According to HSE06, an In-on-Si substitution (In_Si) in Zr2Si [I4/mcm, #140] (1 of 8 replaced) has a substitution energy of 2.31 eV.
According to PBEsol, NaAcPb2Se2S2 [Imm2] has a formation energy of -1.14 eV per atom.
At the PBEsol+DMFT level, Ag2InNiF8 [P2/m, #10] shows a largest lasting moment of a d shell in the paramagnet of 1.902 μB and a largest instantaneous moment of a d shell of 1.928 μB.
According to vdW-DF-C09, the (101) facet of Sr2PdIn2Sn4 [I4/mmm, #139] (17.0 Å thin film) has a work function of 3.60 eV.
According to PET-OMat-S (machine-learned potential), the neutral Sb vacancy (V_Sb) in Sr5Ge2Sb [Fmmm, #69] (pure-element reservoirs, 32-atom supercell) has a formation energy of 3.36 eV.
According to HSE06, a Hg-on-Tl substitution (Hg_Tl) in RbTlI2 [R3m, #160] (1 of 7 replaced) has a calculated widest gap near the Fermi level of 1.921 eV, a calculated gap between filled and empty levels of 0.852 eV, a net spin moment of the cell of 1 μB and a largest spin moment on one atom of 0.473 μB.
According to PBEsol, a slab cut parallel to the (110) plane of KNa2Sb (approximately 8 Å thick, with Ag on the outermost Na sites) has a work function of 3.56 eV.
According to PBEsol, ScZrNi2 [Fm-3m, #225] has a density of states within about 0.2 eV of the Fermi level of 0.877 states/eV per atom, a mean Fermi velocity of 3.800 10⁵ m/s, a shear modulus (Hill average) of 42.13 GPa, a Young's modulus (Hill average) of 114.6 GPa, an elastic constant C11 of 186.4 GPa and an elastic constant C12 of 111.7 GPa.
According to r2SCAN, the neutral Ti vacancy (V_Ti) (site 2 of 3) in Ti5NbRu6 [Immm, #71] (24-atom simulation cell) has a mean outward shift of the defect site's first shell of neighbours of 0.036 Å and a largest shift of a host atom of 0.094 Å.
According to B3LYP, MgSnO2 [Ama2] has a calculated widest gap near the Fermi level of 3.579 eV and a calculated gap between filled and empty levels of 3.579 eV.
According to WC, a Pb-on-Zr substitution (Pb_Zr) (site 1 of 2) in Hf3Zr4TaN8 [R-3m, #166] (1 of 8 replaced) has a density of states within about 0.4 eV of the Fermi level of 0.341 states/eV per atom.
At the r²SCAN+SOC level, the (110) facet of ZrPdAg [I4mm, #107] (7.4 Å thin film) shows a density of states within about 0.2 eV of the Fermi level of 0.651 states/eV per atom.